DFT results

Crystal, Symmetry, System, Functional, Remark, Result
Mg3AuZn8, "Cm, No. 8", "neutral Mg vacancy (next to 3 Au, 1 Mg and 12 Zn), simulation box of 36 atoms", DFT-PBEsol, -, "near-Fermi-level density of states (DOS, window half-width ≈ 0.4 eV) 0.250 states/eV per atom"
VCr3Ru4, "Im-3m, No. 229", -, DFT-PBEsol, -, "near-Fermi-level density of states (DOS, window half-width ≈ 0.4 eV) 1.320 states/eV per atom; spin polarization near E_F 54.32 %; polycrystalline shear modulus in the Voigt-Reuss-Hill approximation 79.72 GPa; VRH Young's modulus 217.1 GPa; highest Gamma-point phonon wavenumber of the calculated cell 263.2 cm^-1; maximum atom-resolved spin moment 1.853 Bohr magnetons"
Zr2Ti2NbN5, "R3m, No. 160", "neutral Nb antisite on the Ti site (site 2 of 2), simulation box of 40 atoms", r2SCAN+SOC, "doubtful: the cells may differ in a second way, such as a distortion that only some of them made, so their differences needn't come from the stated change", "near-Fermi-level density of states (DOS, window half-width ≈ 0.4 eV) 0.376 states/eV per atom"
Cu4MnTe4, "I-42m, No. 121", -, r2SCAN+rVV10, -, "near-Fermi-level density of states (DOS, window half-width ≈ 0.4 eV) 0.460 states/eV per atom; spin polarization near E_F 25.83 %; maximum atom-resolved spin moment 4.114 Bohr magnetons"
Sr2Ca6IrPd, Fm-3m, "neutral Ir-on-Ca antisite, 40-atom cell", DFT (r2SCAN), -, "near-Fermi-level density of states (DOS, window half-width ≈ 0.4 eV) 0.689 states/eV per atom"
LaCu2GaSn, "P4/nmm, No. 129", -, SOGGA11, -, "near-Fermi-level density of states (DOS, window half-width ≈ 0.4 eV) 0.449 states/eV per atom"
α-niobium hemicarbide, "Pnma, No. 62", "Si replacing C, substituted fraction x = 1/8", DFT (r2SCAN), -, "near-Fermi-level density of states (DOS, window half-width ≈ 0.4 eV) 0.440 states/eV per atom"
Ru4Rh3, P63/m, "neutral Ru vacancy (next to 5 Rh and 7 Ru), 28-atom cell", HSE12s, -, "near-Fermi-level density of states (DOS, window half-width ≈ 0.4 eV) 0.809 states/eV per atom"
Si4CGe3, "P3m1, No. 156", "Sn replacing C, substituted fraction x = 1/4", DFT-PBEsol, -, "near-Fermi-level density of states (DOS, window half-width ≈ 0.4 eV) 0.189 states/eV per atom"
MnAgAl2, P4/mmm, "Fe substituting for Mn, 1 in 8", hybrid DFT (HSE06), -, "near-Fermi-level density of states (DOS, window half-width ≈ 0.4 eV) 0.258 states/eV per atom; spin polarization near E_F -1.16 %; net spin magnetic moment per cell 26.3 Bohr magnetons; maximum atom-resolved spin moment 3.756 Bohr magnetons"
Ta5Mo3, "Pmm2, No. 25", "Nb replacing Mo (next to 2 Mo and 6 Ta), substituted fraction x = 1/12", r2SCAN+SOC, -, "near-Fermi-level density of states (DOS, window half-width ≈ 0.4 eV) 0.920 states/eV per atom"
AuAg2In, "P4/mmm, No. 123", -, r2SCAN+SOC, -, "near-Fermi-level density of states (DOS, window half-width ≈ 0.4 eV) 0.308 states/eV per atom"
Ta5NbC6, P-3m1, "Hf substituting for Nb, 1 in 4", hybrid DFT (HSE06), -, "near-Fermi-level density of states (DOS, window half-width ≈ 0.4 eV) 0.245 states/eV per atom"
Ba2ScP2, "C2/c, No. 15", "As replacing P, substituted fraction x = 1/12", r2SCAN+SOC, -, "near-Fermi-level density of states (DOS, window half-width ≈ 0.4 eV) 0.597 states/eV per atom"
ZrSeTe, "P21/m, No. 11", "Br replacing Te, doped with 6.25% bromine", rVV10, -, "near-Fermi-level density of states (DOS, window half-width ≈ 0.4 eV) 0.304 states/eV per atom"
Mg4Rh3Ni, R-3m, "neutral Mg vacancy (next to 3 Ni and 5 Rh), 32-atom cell", hybrid DFT (HSE06), -, "near-Fermi-level density of states (DOS, window half-width ≈ 0.4 eV) 0.402 states/eV per atom"
GaAl3N2Sb2, "Cmm2, No. 35", "S replacing Sb, substituted fraction x = 1/8", DFT-PBEsol, -, "near-Fermi-level density of states (DOS, window half-width ≈ 0.4 eV) 0.235 states/eV per atom"
TiMnPdCd, Pmmm, -, r2SCAN-L, doubtful, "near-Fermi-level density of states (DOS, window half-width ≈ 0.4 eV) 0.773 states/eV per atom; spin polarization near E_F -37.90 %; maximum atom-resolved spin moment 2.895 Bohr magnetons"
HfFe5, "F-43m, No. 216", "Al replacing Fe (16-fold site), substituted fraction x = 1/20", hybrid DFT (HSE06), -, "near-Fermi-level density of states (DOS, window half-width ≈ 0.4 eV) 0.406 states/eV per atom; spin polarization near E_F -24.45 %; net spin magnetic moment per cell 44.56 Bohr magnetons; maximum atom-resolved spin moment 3.121 Bohr magnetons"
A15 V3Pd, -, "Ir replacing vanadium, substituted fraction x = 1/24", r2SCAN-L, -, "near-Fermi-level density of states (DOS, window half-width ≈ 0.4 eV) 1.283 states/eV per atom"
Mo6PtAl, "P-4m2, No. 115", "neutral Al antisite on the Pt site, simulation box of 32 atoms", r2SCAN+SOC, -, "near-Fermi-level density of states (DOS, window half-width ≈ 0.4 eV) 0.647 states/eV per atom"
Sc5AsSe4, "Immm, No. 71", "neutral Se antisite on the Sc site (site 2 of 3), simulation box of 30 atoms", hybrid DFT (HSE06), -, "near-Fermi-level density of states (DOS, window half-width ≈ 0.4 eV) 0.317 states/eV per atom"
Hf5Zr3N8, P2/m, "C substituting for N (site 1 of 4), 6.25% C", DFT-PBEsol, -, "near-Fermi-level density of states (DOS, window half-width ≈ 0.4 eV) 0.284 states/eV per atom"
Ti3Nb3C2N4, "Pm, No. 6", "neutral N vacancy (next to 5 Nb and 1 Ti), simulation box of 24 atoms", DFT (r2SCAN), -, "near-Fermi-level density of states (DOS, window half-width ≈ 0.4 eV) 0.373 states/eV per atom"
Ta2NbNi3Al6, Cm, -, HISS, -, "near-Fermi-level density of states (DOS, window half-width ≈ 0.4 eV) 0.428 states/eV per atom"
Ti3ZnCN, P-3m1, "neutral C vacancy, 48-atom cell", DFT (r2SCAN), -, "near-Fermi-level density of states (DOS, window half-width ≈ 0.4 eV) 0.479 states/eV per atom"
In3Ga3N5As, Cm, "O substituting for N (site 4 of 5), 1 in 15", r2SCAN+D4, -, "near-Fermi-level density of states (DOS, window half-width ≈ 0.4 eV) 0.050 states/eV per atom"
SrRhAs, "P63/mmc, No. 194", "Ba replacing Sr, substituted fraction x = 1/8", mBEEF, -, "near-Fermi-level density of states (DOS, window half-width ≈ 0.4 eV) 0.755 states/eV per atom"
KSrNb2O6, "Cmmm, No. 65", -, BEEF-vdW, -, "near-Fermi-level density of states (DOS, window half-width ≈ 0.4 eV) 0.189 states/eV per atom"
Ti3MoC3, Cmcm, -, DFT-PBEsol, -, "near-Fermi-level density of states (DOS, window half-width ≈ 0.4 eV) 0.388 states/eV per atom"
Sr6Zn5Al, "Cmmm, No. 65", -, hybrid DFT (HSE06), -, "near-Fermi-level density of states (DOS, window half-width ≈ 0.4 eV) 0.584 states/eV per atom"
Ti3Pd, Pm-3n, "Cd substituting for Pd, 1 in 8", DFT (r2SCAN), -, "near-Fermi-level density of states (DOS, window half-width ≈ 0.4 eV) 1.225 states/eV per atom"